First-principles data

We ran r2SCAN+rVV10 with HSE06 band edges on F_i in cubic ordered In0.75Al0.25As in P-43m (ordered phase of the alloy) (remark: a lower state may be missing; a charge may not be stable; a further charge may be stable) and found that its highest stable charge is 1 e and its lowest stable charge is -1 e.
When Al on Mg's site in rutile MgF2 in P42/mnm is calculated with DD-RSH-CAM (remark: a lower state may be missing; a further charge may be stable; this method missed its lab check), the highest stable charge is 1 e and the lowest stable charge is -1 e.
We ran DD-RSH-CAM on Cl_N in wurtzite gallium nitride in P63mc (remark: a further charge may be stable) and found that its highest stable charge is 2 e and its lowest stable charge is 0.00 e.
We ran HSE06 on Sr on La's site in hexagonal La2O3 in P-3m1 (remark: not checked against measurements) and found that its highest stable charge is 1 e and its lowest stable charge is -1 e.